Simulation summary

- o-HfO2 [Pca2_1, orthorhombic], La on the Hf site (La(Hf)), charge 0, spin 1/2, about C1 symmetry, nucleus: Hf with 7 O at 2.02 to 2.25 Å, 2.1 Å from the atom with the most spin, mean of 2 alike: PBEsol on HSE06 geometries (remark: a lower, rearranged state exists; the electron may be partly the host's own; the isotropic part lacks core polarization) ¹⁷⁷Hf Fermi contact hyperfine interaction -16.1 MHz, axial part (A∥ − A_iso)/2 of the ¹⁷⁷Hf hyperfine tensor -0.75 MHz
- Hf1 O4 Zr1 [Pc, monoclinic], N on the O site neighboring Y on the Zr site (N(O)–Y(Zr)), polar orthorhombic phase, Hf and Zr in alternate (001) planes, charge +3, spin 1/2, on the O site with 1 Hf and 2 Zr at a mean 2.11 Å, about C1 symmetry, nucleus: Hf with 6 O at 1.98 to 2.24 Å and 1 N at 2.25 Å, 2.25 Å from the atom with the most spin: DD-PBE0 on HSE06 geometries (remark: the isotropic part lacks core polarization) ¹⁷⁷Hf Fermi contact hyperfine interaction -12.8 MHz, axial part (A∥ − A_iso)/2 of the ¹⁷⁷Hf hyperfine tensor 4.96 MHz